Simulation summary

r²SCAN-D4//PBE0-D3(BJ) predicts that gaseous TaF5 (partial pressure 10 Pa in 100 Pa of N2) (remark: not checked against measurements) has a log10 of the monomeric fraction of all formula units in equilibrium at 100 °C of -1.0, a log10 of the monomeric fraction of all formula units in equilibrium at 200 °C of 0.0, a log10 of the monomeric fraction of all formula units in equilibrium at 300 °C of 0.0 and a log10 of the monomeric fraction of all formula units in equilibrium at 400 °C of 0.0.